Calculated properties

r2SCAN+rVV10 with HSE06 band edges predicts that GaSe(0001) [P$\bar{6}$m2]/SrTiO$_3$(100) [Pm$\bar{3}$m] has a valence band offset ΔE$_v$ (positive if lower in the substrate) of 1.55 eV and a conduction band offset ΔE$_c$ (positive if lower in the substrate) of 0.00 eV.

DFT (r2SCAN) gives a C$_{49}$-TiSi$_2$/ZnO(10$\bar{1}$0) stack an interfacial energy σ of -1.33 J/m^2.

r2SCAN+rVV10 with HSE06 band edges predicts that Ag(111)/Al$_2$SiO$_5$(101) has a Schottky barrier Φ$_n$ of 2.64 eV.

DFT (r2SCAN) gives a LaPd$_5$/ZnO(10$\bar{1}$0) stack an interfacial energy σ of -0.37 J/m^2.

DFT (r2SCAN) predicts that a LaPt$_5$/Ge(111) stack has an interfacial energy σ of -0.09 J/m^2.

r2SCAN+rVV10 with HSE06 band edges predicts that BN(0001) [P6$_3$/mmc]/Ba$_3$In$_2$O$_6$(001) [I4/mmm] has a valence band offset ΔE$_v$ (positive if lower in the substrate) of -1.39 eV and a conduction band offset ΔE$_c$ (positive if lower in the substrate) of 2.01 eV.

DFT (r2SCAN) gives Y3Au2 on Si(001) an interfacial energy σ of -0.28 J/m^2.

r2SCAN+rVV10 gives P63/mmc Pr(0001) on Cmc21 Si2N2O(010) (remark: this method failed a lab check: work of separation) an interfacial work of separation of 2.71 J/m^2.

r2SCAN+rVV10 predicts that Pmc21 ScAlN2(110) on Im-3m Mo(110) (remark: an idealized interface; this method failed its lab check) has an inverse interfacial capacitance density in the static limit of -1.1 m²/F and a relaxed-ion interfacial contribution to the equivalent oxide thickness of -0.4 Å.

r2SCAN+rVV10 gives Fm-3m Cu(111) on Pnma Fe3C(010) an interfacial work of separation of 3.66 J/m^2, a d$_{min}$ (film–substrate) of 2.39 Å and a contact potential across the interface of 0.37 eV.

r2SCAN with HSE06 band edges predicts that a Sc$_5$Si$_3$/AlN(0001) stack (remark: this method failed its lab check) has a Schottky barrier Φ$_n$ of 2.14 eV and a Schottky barrier Φ$_p$ of 3.47 eV.

r2SCAN+rVV10 predicts that Ag$_2$GeS$_3$(110) [Cmc2$_1$] covered by Ta$_3$B$_2$(100) [P4/mbm] (remark: this method failed a lab check: work of separation) has an interfacial work of separation of 3.43 J/m^2.

r2SCAN with hybrid band edges predicts that the amorphous Zr$_{0.6}$La$_{0.4}$O$_{1.1}$N$_{0.47}$/GaN interface (remark: a learned potential made the glass) has a valence band offset (barrier for holes) of -0.295 eV.

r2SCAN with HSE06 band edges gives a NbNi$_3$/AlGaAs$_2$(001) stack (remark: this method failed its lab check) a Schottky barrier Φ$_n$ of 1.07 eV and a Schottky barrier Φ$_p$ of 0.67 eV.

DFT (r2SCAN) predicts that a Ga/6H-SiC(0001) stack has an interfacial energy σ of 1.48 J/m^2.

a dielectric-dependent hybrid+SOC gives the interface of β-AlGaO$_3$ with β-Al$_x$In$_{1-x}$GaO$_3$ (x = 0.5) on β-Ga$_2$O$_3$(010) (remark: this method failed a lab check: barrier for holes) a valence band offset ΔE$_v$ (positive if lower in the second layer) of -0.235 eV.

r2SCAN+rVV10 predicts that ZrC(100) [Fm$\bar{3}$m] covered by Co(10$\bar{1}$1) [P6$_3$/mmc] has an interfacial work of separation of 3.19 J/m^2, a d$_{min}$ (film–substrate) of 1.94 Å and a contact potential across the interface of 0.81 eV.

r2SCAN+rVV10 gives Rh(111)/CaCO$_3$(10$\bar{1}$4) an equilibrium interface separation d$_{eq}$ of 2.20 Å.

r2SCAN+rVV10 gives SiC(110) [F$\bar{4}$3m] covered by Co$_2$MnSi(110) [Fm$\bar{3}$m] a d$_{min}$ (film–substrate) of 1.97 Å and an interfacial dipole of -0.51 eV.

r2SCAN with HSE06 band edges gives crystalline Mo3Ru on amorphous ZrO2 (remark: a learned potential made the glass; doubtful) a Schottky barrier Φ$_p$ of 3.614 eV.

r2SCAN+rVV10 predicts that CaMoO$_4$(001) [I4$_1$/a] covered by NiB(110) [Cmcm] (remark: this method failed a lab check: work of separation) has an interfacial work of separation of 0.79 J/m^2.

r2SCAN with hybrid band edges gives the amorphous SnSrO$_3$/GaN interface (remark: a learned potential made the glass) a valence band offset (barrier for holes) of 1.005 eV.

r2SCAN+rVV10 predicts that a PdTe$_2$ contact to 1L-SnSe has a W$_{ad}$ (unrelaxed) of 0.417 J/m^2, an interfacial separation d$_{int}$ of 3.144 Å, a contact work function of 4.808 eV and a sheet-induced vacuum level shift of -0.354 eV.

r2SCAN+rVV10 gives MgF$_2$(110) [P4$_2$/mnm] covered by 4H SiC(10$\bar{1}$0) an interfacial work of separation of 0.65 J/m^2, a d$_{min}$ (film–substrate) of 1.72 Å and an interfacial dipole of 0.60 eV.